CsPbI3 (Pm-3m): theory against experiment

### Lattice constant a
| source | value | notes |
|---|---|---|
| PBEsol | 6.237 Å | calculated |
| experiment | 6.289 Å | cubic perovskite |